DFT results

compound & symmetry & case & functional & remark & isotropic ²⁹Si hyperfine coupling a [MHz] & axial ²⁹Si hyperfine coupling b (A∥ = a + 2b) [MHz] \\
\hline
4H-silicon carbide & P6_3mc & Si-site vanadium neighboring a vacant C site, 4H polytype, charge -2, spin 1/2, on the hexagonal site of C and the quasi-cubic site of Si, about Cs symmetry, nucleus: Si with 3 C at 1.92 to 1.96 Å and 1 V at 2.58 Å, 2.58 Å from the atom with the most spin, mean of 2 alike & PBEsol on HSE06 geometries & the isotropic part lacks core polarization & 48.1 & 2.55 \\
β-Si3N4 & P63/m & Re on Si's site, charge +1, spin 1, about Cs symmetry, nucleus: Si with 4 N at 1.72 to 1.74 Å, 3.09 Å from the atom with the most spin, mean of 2 alike & DD-PBE0 on HSE06 geometries & the isotropic part lacks core polarization & -11.1 & -0.86 \\
alpha-quartz silica & P3_221 & nearest-neighbor Zr_{Si}–Li_{i} pair, charge 0, spin 1/2, about C2 symmetry, nucleus: Si with 4 O at 1.59 to 1.62 Å, 3.2 Å from the atom with the most spin, mean of 2 alike & DFT-HSE06 & the isotropic part lacks core polarization & -3.10 & -0.38 \\
silicon & - & nearest-neighbor Al_{Si}–Te_{Si} pair, charge 0, spin 1/2, about C3v symmetry, nucleus: Si with 3 Si at 2.34 Å and 1 Te at 2.62 Å, with the most spin, mean of 3 alike & PBEsol on HSE06 geometries & the cell is far too small for this state; the isotropic part lacks core polarization & -7.57 & -6.94 \\
HfSiO4 & I41/amd & Fe on Hf's site, charge +1, spin 7/2, about C1 symmetry, nucleus: Si with 4 O at 1.60 to 1.66 Å, 3.32 Å from the atom with the most spin & DFT-HSE06 & the isotropic part lacks core polarization & 5.60 & -0.32 \\
sinoite (disilicon dinitride oxide) & - & nearest-neighbor B_{Si}–P_{Si} pair, charge -1, spin 1/2, about C1 symmetry, nucleus: Si with 1 O at 1.63 Å and 3 N at 1.71 to 1.73 Å, 4.65 Å from the atom with the most spin & PBEsol on HSE06 geometries & this charge is never the stable one; the isotropic part lacks core polarization & -17.0 & -1.48 \\